Within PBE, tetragonal InPS4 (space group I-4, tetragonal) (+3% uniaxial strain along [100], other dimensions held) is found to have an average nearest-neighbor distance ⟨d_NN⟩ of 2.139 Å, a minimum first-shell distance around In of 2.527 Å and a distance from In to its farthest first-shell neighbor of 2.533 Å.

Within GW (G₀W₀@PBE), monoclinic Y2ScInN4 (space group P2/m, monoclinic) (-2.4% biaxial strain in the (001) plane) is found to have a calculated VBM–CBM gap of 1.29 eV.

Within r2SCAN+D3(BJ), tetragonal MgSn5O6 (space group P4mm, tetragonal) (+0.8% biaxial strain in the (001) plane) is found to have a cell parameter a of 3.850 Å, a unit cell dimension c of 14.13 Å, a theoretical density of 5.659 g/cm3, an average nearest-neighbor distance ⟨d_NN⟩ of 2.163 Å, a minimum first-shell distance around Sn of 2.207 Å and a distance from Sn to its farthest first-shell neighbor of 2.254 Å.

TaMoN2 (space group P-6m2) was studied in rev-vdW-DF2, where its V/N equals 10.5 Å³/atom.

Within PBE+U, orthorhombic Co2OF3 (space group Imma, orthorhombic) is found to have a V/N of 11.3 Å³/atom.

Within MACE-MPA-0 (machine-learned potential), MnGa4 (space group Im-3m) (+3.6% biaxial strain in the (001) plane) is found to have a strain energy of 18.39 meV atom⁻¹ and a mean in-plane stress σ_∥ (positive = tensile) of 4.343 GPa.

orthorhombic LiBiTeO6 (space group Imma, orthorhombic) (+1% biaxial strain in the (001) plane) was studied in PBEsol, where its strain energy equals 1.678 meV atom⁻¹ and its mean in-plane stress σ_∥ (positive = tensile) equals 1.694 GPa.

monoclinic TaNbV2O10 (space group Pm, monoclinic) was studied in PBEsol+U, where its electron band mass equals 0.76 mₑ.

Within GLLB-SC, orthorhombic YScGaN3 (space group Imm2, orthorhombic) (at 5 GPa) is found to have a m_h* (harmonic average over directions) of 0.546 mₑ.

rhombohedral TaNbSi2 (space group R-3m, rhombohedral) was studied in PBE, where its V/N equals 17.1 Å³/atom.

trigonal Ni4Cu5Sn3 (space group P3m1, trigonal) was studied in PET-OMat-S (machine-learned potential), where its K_0 equals 136 GPa.

orthorhombic TaNb2P3 (space group Fdd2, orthorhombic) was studied in PBEsol, where its V/N equals 15.5 Å³/atom.

Within revPBE, AuBiSSe (space group R3m) (at 3 GPa) is found to have a V/N of 30.0 Å³/atom.

Within PBEsol, tetragonal MnAl (space group P4/mmm, tetragonal) is found to have a V/N of 12.8 Å³/atom.

Within revTPSS, monoclinic In2Ga2SbBi3 (space group Pm, monoclinic) is found to have a calculated VBM–CBM gap of 0.00 eV.

hexagonal ZrSiC2 (space group P63mc, hexagonal) was studied in PBEsol, where its electron band mass equals 0.21 mₑ.

Within PBE, AgTaP2 (space group R-3m) (at 5 GPa) is found to have a V/N of 16.7 Å³/atom.

monoclinic HfZr3O8 (space group Pm, monoclinic) was studied in PBEsol (remark: doubtful), where its electron band mass equals 1.76 mₑ.

Si4GeSn3 (space group P2) (+3% uniaxial strain along [010], other dimensions held) was studied in TPSS, where its density of states within about 0.2 eV of the Fermi energy equals 0.034 states/eV per atom.

tetragonal TiTaGe2 (space group P4/mmm, tetragonal) was studied in PBE, where its V/N equals 16.5 Å³/atom.

alpha-Zr (space group P63/mmc) was studied in PBE, where its cell parameter a equals 3.234 Å, its unit cell dimension c equals 5.175 Å, its theoretical density equals 6.463 g/cm3, its average nearest-neighbor distance ⟨d_NN⟩ equals 3.191 Å and its minimum distance from Zr to any other atom equals 3.191 Å. Experiment gives it a = 3.23, c = 5.133 Å (hcp, 298 K) and a density of 6.506 g/cm³ (at STP).

Within PBEsol, InLi3O2 (space group R-3m) (at 7.5 GPa) is found to have a lowest Γ-point phonon frequency excluding acoustic modes (imaginary reported as negative) of -205.1 cm⁻¹.

tetragonal YGaN2 (space group P4/mmm, tetragonal) was studied in PET-MAD-S 1.6 (machine-learned potential), where its K_0 equals 179 GPa.

Within PBEsol, monoclinic Sc2GaAlO6 (space group Cm, monoclinic) (+1.5% uniaxial strain along [100], other dimensions held) is found to have a strain energy of 1.345 meV atom⁻¹ and a σ (uniaxial, tension positive) of 3.089 GPa.

hexagonal NbSnS4 (space group P-6m2, hexagonal) was studied in LDA, where its density of states within about 0.2 eV of the Fermi energy equals 0.527 states/eV per atom.

AsSbSe2Te (space group P2/m) was studied in PBE+D3(BJ), where its heat of formation equals -0.11 eV per atom.

Within r²SCAN, Ba3Ti2SnO9 (space group Cmmm) (at 10 GPa) is found to have a V/N of 12.6 Å³/atom.

trigonal CoAl2 (space group P-3m1, trigonal) was studied in EAM (force field), where its V/N equals 13.3 Å³/atom.

tetragonal Ca2SnGeF8 (space group P4mm, tetragonal) (on the lattice of Sr2SnGeF8) was studied in r2SCAN+rVV10, where its average nearest-neighbor distance ⟨d_NN⟩ equals 2.166 Å and its ⟨d_NN⟩ (Ca site, 4-fold coordination) equals 2.349 Å.

α-Ti3AlC2 (+3% uniaxial strain along [0001]) was studied in PBEsol, where its density of states within about 0.4 eV of the Fermi energy equals 0.343 states/eV per atom, its strain energy equals 9.441 meV atom⁻¹ and its σ (uniaxial, tension positive) equals 8.110 GPa.

Within r2SCAN+rVV10, hexagonal InGaS2 (space group P63mc, hexagonal) (remark: without LO-TO splitting) is found to have a highest Γ-point phonon frequency of 330 cm⁻¹.

trigonal Na3ClI2 (space group P-3m1, trigonal) was studied in LDA, where its V/N equals 27.1 Å³/atom.